Calculated properties

[PET-OMat-S (machine-learned potential)] NbAsSe (space group Immm): V/N = 19.1 A^3/atom
[r2SCAN meta-GGA] ZrSn3S4Se4 (space group #12), As replacing S (As_S) (next to 3 Sn), 1 in 8: lattice parameter a = 13.25 Å, b = 7.521 Å, cell parameter along the c axis = 7.738 Å, average nearest-neighbor distance at the 3-coordinate dopant site = 2.701 Å, change in cell volume per atom = 0.841 %
[HSE06 hybrid DFT] NiAu5, slab cut parallel to the (100) plane, about 13 Å thick ({100} on the underlying tetragonal axes): calculated E_gap = 0.00 eV
[WC] BaAuBiSe3 (space group P21/m), (010) surface, 8.5 Å film (remark: doubtful: the cells may differ in a second way, such as a distortion that only some of them made, so their differences needn't come from the stated change): E_vac − E_VBM = 5.47 eV
[r2SCAN meta-GGA] Mg4SiGeO8 (space group Pmc21): formation enthalpy = -2.86 eV per atom
[DFT (PBEsol)] CoIrGe2 (space group #4): density of electronic states g(E) within roughly 0.4 eV on either side of the Fermi level = 0.529 states/eV per atom, enthalpy of mixing ΔH_mix from the P213 end members CoGe and IrGe = 12.24 meV/atom
[r2SCAN meta-GGA] LaYO3 (space group #156), neutral La vacancy (V_La), 30-atom cell: M_tot per cell = 2.998 Bohr magnetons, highest spin moment of any atom = 0.262 Bohr magnetons
[DFT (PBEsol)] Ti2WMoC4 (space group #160) (remark: without LO-TO splitting): maximum zone-center phonon frequency (no LO-TO splitting) = 713 cm⁻¹